Calculated properties

Formula & Symmetry & System & Functional & Result \\
\hline
TiHfSi & P6$_3$/mmc & +2.4% biaxial strain parallel to (0001) & DFT-PBE & lowest zone-center optical phonon frequency (negative if imaginary) 98.92 1/cm \\
Ag2In2SeS3 & C2 & - & DFT-PBEsol & lowest zone-center optical phonon frequency (negative if imaginary) 27.59 1/cm \\
Pb2CGe & P3m1 & - & PET-OMat-S (machine-learned potential) & lowest zone-center optical phonon frequency (negative if imaginary) -27.61 1/cm \\
NbSe$_2$ (niobium diselenide) & - & nanosheet, both in-plane lattice constants changed by +2.4% & PET-MAD-S 1.6 (machine-learned potential) & lowest zone-center optical phonon frequency (negative if imaginary) 105.3 1/cm \\
W3MoB8 & P3m1 & - & MACE-MPA-0 (machine-learned potential) & lowest zone-center optical phonon frequency (negative if imaginary) 74.32 1/cm \\
Na3SbS4 & I-43m & +2% uniaxial strain along [111] & DFT-PBEsol & lowest zone-center optical phonon frequency (negative if imaginary) 59.31 1/cm; ε$_∞$ (isotropic average) 5.068; zero-frequency electronic refractive index (directional average) 2.251 \\
NiCuAl$_2$ & P4/mmm & -1.5% biaxial strain parallel to (110) & DFT-PBE & lowest zone-center optical phonon frequency (negative if imaginary) 142.8 1/cm \\
ordered Ge$_{0.25}$Si$_{0.75}$ & P2/m & -2.4% biaxial strain parallel to (100) & GFN1-xTB (tight binding) & lowest zone-center optical phonon frequency (negative if imaginary) 65.42 1/cm \\